HSE gives Ga2Al4AsP5 (P1, triclinic) (remark: doubtful: it includes the strain energy of another functional's geometry) an alloy formation enthalpy from the R3 parent compounds Ga6AsP5 and Al6AsP5 of 2.856 meV per atom.